With r2SCAN+U and HSE06, we obtain for vanadium dioxide (VO2) [No. 1] (remark: signs depend on the cell's orientation) a piezoelectric charge coefficient d31 of -0.7 pC/N, a piezoelectric charge coefficient d32 of 0.5 pC/N, a piezoelectric charge coefficient d33 of -0.2 pC/N, a piezoelectric charge coefficient d34 of 3.7 pC/N, a piezoelectric charge coefficient d35 of -6.1 pC/N and a piezoelectric charge coefficient d36 of 6.3 pC/N.
With r2SCAN and HSE06, we obtain for SrRuIrO6 [No. 149] (remark: signs depend on the cell's orientation) a piezoelectric charge coefficient d14 of 0.4 pC/N and a piezoelectric charge coefficient d22 of -3.1 pC/N.
With r2SCAN+U and HSE06, we obtain for FeCr2SeS3 [No. 8] (remark: signs depend on the cell's orientation) a piezoelectric charge coefficient d11 of 1.2 pC/N, a piezoelectric charge coefficient d12 of 0.2 pC/N, a piezoelectric charge coefficient d13 of -1.1 pC/N, a piezoelectric charge coefficient d15 of -0.3 pC/N, a piezoelectric charge coefficient d24 of -0.2 pC/N and a piezoelectric charge coefficient d26 of -5.3 pC/N.
Calculations on K3B3O4(OH)4·2H2O [No. 36] with r2SCAN (remark: signs depend on the cell's orientation) yield a piezoelectric charge coefficient d15 of -15.1 pC/N, a piezoelectric charge coefficient d24 of -13.5 pC/N, a piezoelectric charge coefficient d31 of -3.6 pC/N, a piezoelectric charge coefficient d32 of -1.8 pC/N and a piezoelectric charge coefficient d33 of 6.7 pC/N.
With r2SCAN+rVV10 and PBEsol+U, we obtain for Ba3V2S7 [P63] (remark: signs depend on the cell's orientation) a piezoelectric charge coefficient d14 of 0.1 pC/N, a piezoelectric charge coefficient d15 of -4.2 pC/N, a piezoelectric charge coefficient d31 of -4.8 pC/N and a piezoelectric charge coefficient d33 of 6.8 pC/N.
With r2SCAN+rVV10 and r2SCAN, we obtain for SnGe7Te8 [No. 160] (remark: signs depend on the cell's orientation) a piezoelectric charge coefficient d15 of -129 pC/N, a piezoelectric charge coefficient d22 of 42.0 pC/N, a piezoelectric charge coefficient d31 of 12.8 pC/N and a piezoelectric charge coefficient d33 of -60.2 pC/N.
Calculations on barium borophosphate (BaBPO5) [No. 154] with r2SCAN (remark: signs depend on the cell's orientation) yield a piezoelectric charge coefficient d11 of 1.4 pC/N and a piezoelectric charge coefficient d14 of 4.8 pC/N.
With r2SCAN, we obtain for WO2(SeO3) [No. 9] (remark: signs depend on the cell's orientation) a piezoelectric charge coefficient d11 of 18.3 pC/N, a piezoelectric charge coefficient d12 of -0.2 pC/N, a piezoelectric charge coefficient d13 of 3.1 pC/N, a piezoelectric charge coefficient d15 of 1.6 pC/N, a piezoelectric charge coefficient d24 of 9.4 pC/N and a piezoelectric charge coefficient d26 of 23.9 pC/N.